1. corundum (Al$_2$O$_3$), Mg-Ga pair (MgAl–GaAl), charge +1, spin 1, about C1 symmetry, nucleus: O with 4 Al at 1.87 to 2.01 Å, 2.5 Å from the atom with the most spin: HSE06 isotropic ¹⁷O hyperfine coupling a -7.76 MHz, axial ¹⁷O hyperfine coupling b (A∥ = a + 2b) -10.6 MHz, quadrupole coupling eQVzz/h of ¹⁷O -1.01 MHz, field-gradient asymmetry η 0.69, net spin on the atom (in its Voronoi cell) 0.120 electrons, net s spin on the atom (in its PAW sphere) 0.003 electrons
2. baddeleyite-type HfO$_2$, N-Zr pair (N$_\text{i}$–Zr$_\text{Hf}$), charge 0, spin 1/2, about C1 symmetry, nucleus: O with 3 Hf at 2.15 to 2.24 Å and 1 Zr at 2.27 Å, 2.76 Å from the atom with the most spin: HSE06 (remark: this charge is never the stable one) isotropic ¹⁷O hyperfine coupling a -14.4 MHz, axial ¹⁷O hyperfine coupling b (A∥ = a + 2b) -4.94 MHz, quadrupole coupling eQVzz/h of ¹⁷O -0.68 MHz, field-gradient asymmetry η 0.42, net spin on the atom (in its Voronoi cell) 0.030 electrons, net s spin on the atom (in its PAW sphere) 0.002 electrons